DFT results

crystal & space group & functional & result \\
\hline
TiMn₃Mg₂S₈ & C2/m & r²SCAN & resistivity × MFP, worst axis 112 ×10⁻¹⁶ Ω m²; spin polarization P of the electric current -4 % \\
PaCo6Si4 & P-6m2 & r²SCAN & resistivity × MFP, worst axis 41.6 ×10⁻¹⁶ Ω m² \\
AlMgCa₃ & Cmcm & r²SCAN & resistivity × MFP, worst axis 22.1 ×10⁻¹⁶ Ω m² \\
Al₂Au₄Ag₅ & P2/m & r²SCAN & resistivity × MFP, worst axis 18.6 ×10⁻¹⁶ Ω m² \\
Ni₃AgO₂F₆ & P3̄m1 & r2SCAN+U & resistivity × MFP, worst axis 128 ×10⁻¹⁶ Ω m²; spin polarization P of the electric current 100 % \\
La6AgAu3 & P21/m & r²SCAN & resistivity × MFP, worst axis 38.5 ×10⁻¹⁶ Ω m² \\
Mo₃WVTi & P2₁/m & r²SCAN & resistivity × MFP, worst axis 12.7 ×10⁻¹⁶ Ω m² \\
Sc₅Ge₄ & C2/m & r²SCAN & resistivity × MFP, worst axis 55.3 ×10⁻¹⁶ Ω m²; spin polarization P of the electric current 0.0 % \\